First-principles data

MoS2 (2H polytype, P63/mmc) containing 7.7×10²⁰ Cl atoms per cm³ on 2.08% of its S lattice sites, bulk layered, fixed cell of the undoped crystal (r2SCAN+rVV10), periodic neutral dopants, mirror-only m site, SOC excluded | TASK on r²SCAN+rVV10 geometries (remark: not checked against measurements; another form is close in energy, and other methods may prefer it) | shift of the valence band edge on doping (aligned at the host's cores) -0.016 eV | spectral weight kept by the valence band edge 98 % | share of the valence band edge on Cl 0.2 % | spin splitting of the valence band edge (minority minus majority) 0.024 eV | shift of the conduction band edge on doping (aligned at the host's cores) -0.014 eV | spectral weight kept by the conduction band edge 78 %
heavily Y-doped ZnO (P6₃mc) at a doping level of 5.9×10²⁰ cm⁻³ (1.39% of Zn replaced), neutral dopants in a periodic supercell, undoped r2SCAN lattice parameters, without SOC | LAK on r²SCAN geometries (remark: not checked against measurements) | shift of the valence band edge on doping (aligned at the host's cores) -0.015 eV | spectral weight kept by the valence band edge 96 % | share of the valence band edge on Y 0.0 % | shift of the conduction band edge on doping (aligned at the host's cores) 0.015 eV | spectral weight kept by the conduction band edge 98 % | share of the conduction band edge on Y 1.0 %
Pmc2₁ MgZnO2 with an Al-for-Mg substitution level of 3.12% (6.6×10²⁰ cm⁻³), ordered alloy, periodic dopants in charge state q = 0, undoped lattice parameters from r2SCAN, w/o SOC | TASK on r²SCAN geometries (remark: not checked against measurements) | shift of the valence band edge on doping (aligned at the host's cores) -0.014 eV | spectral weight kept by the valence band edge 95 % | share of the valence band edge on Al 0.0 % | shift of the conduction band edge on doping (aligned at the host's cores) -0.096 eV | spectral weight kept by the conduction band edge 99 % | share of the conduction band edge on Al 0.6 %
InSb (F-43m) with Cd on 3.12% of the In sites (4.5×10²⁰ cm⁻³), periodic array of neutral dopants, at the undoped r2SCAN+rVV10 lattice, no spin-orbit coupling | TASK on r²SCAN geometries (remark: not checked against measurements) | shift of the valence band edge on doping (aligned at the host's cores) 0.064 eV | spectral weight kept by the valence band edge 99 % | share of the valence band edge on Cd 1.2 % | shift of the conduction band edge on doping (aligned at the host's cores) 0.071 eV | spectral weight kept by the conduction band edge 98 % | share of the conduction band edge on Cd 1.1 %
heavily Y-doped GaN (P6₃mc) at a doping level of 6.1×10²⁰ cm⁻³ (1.39% of Ga replaced), neutral dopants in a periodic supercell, undoped r2SCAN lattice parameters, without SOC | TASK on r²SCAN geometries (remark: not checked against measurements) | shift of the valence band edge on doping (aligned at the host's cores) -0.021 eV | spectral weight kept by the valence band edge 99 % | share of the valence band edge on Y 0.4 % | shift of the conduction band edge on doping (aligned at the host's cores) 0.029 eV | spectral weight kept by the conduction band edge 98 % | share of the conduction band edge on Y 0.4 %
carbon-doped BP (F-43m) with a dopant concentration of 6.7×10²⁰ atoms/cm³ (1.56% of the boron replaced), neutral dopants in a periodic supercell, undoped r2SCAN lattice parameters, without SOC | DFT-r2SCAN (remark: not checked against measurements) | shift of the valence band edge on doping (aligned at the host's cores) -0.035 eV | spectral weight kept by the valence band edge 99 % | share of the valence band edge on C 0.5 % | shift of the conduction band edge on doping (aligned at the host's cores) -0.096 eV | spectral weight kept by the conduction band edge 84 % | share of the conduction band edge on C 3.4 %
Si3Ge (P-4m2) with Bi on 1.56% of the Ge sites (1.9×10²⁰ cm⁻³), ordered alloy, periodic array of neutral dopants, at the undoped r2SCAN lattice, no spin-orbit coupling | DFT-r2SCAN (remark: not checked against measurements) | shift of the valence band edge on doping (aligned at the host's cores) -0.007 eV | spectral weight kept by the valence band edge 100 % | share of the valence band edge on Bi 0.5 % | shift of the conduction band edge on doping (aligned at the host's cores) -0.067 eV | spectral weight kept by the conduction band edge 94 % | share of the conduction band edge on Bi 3.6 %
rhombohedral InGaZnO4 (R3m) with Pb substituting for 25% of the In (3.1×10²¹ dopants per cm³), non-SOC calculation, crystal with distinct Ga and Zn layers, ordered array of charge-neutral dopants, undoped lattice constants from r2SCAN | LAK on r²SCAN geometries (remark: not checked against measurements; its carriers are neither clearly free nor bound) | shift of the valence band edge on doping (aligned at the host's cores) -0.002 eV | spectral weight kept by the valence band edge 99 % | share of the valence band edge on Pb 0.1 % | spin splitting of the valence band edge (minority minus majority) 0.009 eV
phosphorus-doped GaAs (F-43m) with a dopant concentration of 3.4×10²⁰ atoms/cm³ (1.56% of the arsenic replaced), neutral dopants in a periodic supercell, undoped r2SCAN lattice parameters, without SOC | TASK on r²SCAN geometries (remark: not checked against measurements) | shift of the valence band edge on doping (aligned at the host's cores) -0.006 eV | spectral weight kept by the valence band edge 100 % | share of the valence band edge on P 0.9 % | shift of the conduction band edge on doping (aligned at the host's cores) 0.000 eV | spectral weight kept by the conduction band edge 100 % | share of the conduction band edge on P 0.8 %